We ran HSE06 at r2SCAN's lattice on a Si–vacancy defect pair (Si(N)–V(N)) in beta-Si3N4 (C1-symmetric defect with net charge +1) and found that its silicon–nitrogen bond distance in the defect center is 1.942 Å.
When a Si atom (bonded to N and 3 C; one of 2 alike) of intact adsorbed SiMe3(NHSiMe3) on bare α-Al2O3(0001) (coverage 0.73 per nm²) is calculated with r2SCAN+rVV10, the bond length d(Si-N) is 1.84 Å, the shortest Si–C bond length is 1.85 Å, the longest Si-C bond distance is 1.87 Å and the vertical distance above the highest heavy atom of the adsorbate-free surface is 3.3 Å.
When a Si atom (in C5H16NSi2; bonded to N and 3 C) of reacted SiMe3(NHSiMe3) (split into C5H16NSi2 (on W) and CH3 (on W)) on clean W(110) (at a coverage of 0.88/nm²) is calculated with r2SCAN+rVV10 (remark: other products may be lower), the bond length d(Si-N) is 1.78 Å, the shortest Si–C bond length is 1.86 Å, the longest Si-C bond distance is 1.87 Å and the vertical distance above the highest heavy atom of the adsorbate-free surface is 3.5 Å.
We ran r2SCAN+rVV10 on a Si atom (in C2H6NSi; bonded to N, and to 3 Ru of the surface) of reacted SiH3(NMe2) (split into C2H7NSi (on Ru) and 2 × H (on Ru)) on Ru(0001)-p(2×2)-O (θ = 1/4, hcp sites) (at a coverage of 0.99/nm²) (remark: other products may be lower) and found that its bond length d(Si-N) is 1.68 Å, its shortest adsorbate–surface Si–Ru distance is 2.33 Å, its longest Si–Ru(surf) bond length is 2.34 Å and its vertical distance above the highest heavy atom of the adsorbate-free surface is 0.6 Å.
We ran r2SCAN+rVV10 on a Si atom (bonded to N and 3 C; one of 2 alike) of intact adsorbed SiMe3(NHSiMe3) on clean (100) surface of silicon with p(2×2) ordering of buckled dimers (at a coverage of 0.85/nm²) (remark: at best metastable, as a reacted form is lower) and found that its bond length d(Si-N) is 1.84 Å, its shortest Si–C bond length is 1.85 Å, its longest Si-C bond distance is 1.86 Å and its vertical distance above the highest heavy atom of the adsorbate-free surface is 2.4 Å.